{"compound": "AgSbO(SeO3)2", "space_group": "Cmcm", "system": "121Sb Mössbauer spectrum", "method": "r²SCAN+rVV10", "isomeric shift of Sb referred to InSb [mm/s]": 8.51, "Sb quadrupole coupling constant [mm/s]": 5.20, "main component Vzz of the EFG tensor at Sb [×10²¹ V/m²]": -11.9, "asymmetry parameter of the electric field gradient at Sb": 0.13}
{"compound": "Au3BaSb", "space_group": "Cmcm", "system": "Mössbauer hyperfine parameters of 121Sb", "method": "r²SCAN+rVV10", "isomeric shift of Sb referred to InSb [mm/s]": 0.14, "Sb quadrupole coupling constant [mm/s]": 0.99, "main component Vzz of the EFG tensor at Sb [×10²¹ V/m²]": -2.25, "asymmetry parameter of the electric field gradient at Sb": 0.70}
{"compound": "NaCdSbTe3", "space_group": "P21/m", "system": "121Sb Mössbauer spectrum", "method": "r²SCAN+rVV10", "isomeric shift of Sb referred to InSb [mm/s]": -6.58, "Sb quadrupole coupling constant [mm/s]": 3.41, "main component Vzz of the EFG tensor at Sb [×10²¹ V/m²]": -7.78, "asymmetry parameter of the electric field gradient at Sb": 0.05}
{"compound": "NaSbS2O8", "space_group": "C2/m", "system": "Mössbauer hyperfine parameters of 121Sb", "method": "r²SCAN", "isomeric shift of Sb referred to InSb [mm/s]": -12.92, "Sb quadrupole coupling constant [mm/s]": -1.07, "main component Vzz of the EFG tensor at Sb [×10²¹ V/m²]": 2.44, "asymmetry parameter of the electric field gradient at Sb": 0.28}